Computed values

Q: What does DD-PBE0 on HSE06 geometries give for the Cu_{Si} defect in 3C-SiC in F-43m, no. 216 (3C polytype, charge -1, spin 1, about C3v symmetry, nucleus: C with 4 Si at 1.88 to 1.90 Å, 4.77 Å from the atom with the most spin, mean of 6 alike)?
A: The isotropic ¹³C hyperfine coupling a is 6.47 MHz, the axial ¹³C hyperfine coupling b (A∥ = a + 2b) is 1.70 MHz and the net spin on the atom (in its Voronoi cell) is 0.030 electrons.

Q: What does PBEsol on HSE06 geometries give for the Ga_{C} defect in cubic diamond (C) (charge +1, spin 1, about C3v symmetry, nucleus: C with 4 C at 1.53 to 1.54 Å, 2.35 Å from the atom with the most spin, mean of 6 alike) (remark: probably depends on the cell's size)?
A: The isotropic ¹³C hyperfine coupling a is 4.47 MHz, the axial ¹³C hyperfine coupling b (A∥ = a + 2b) is 2.07 MHz and the net spin on the atom (in its Voronoi cell) is 0.031 electrons.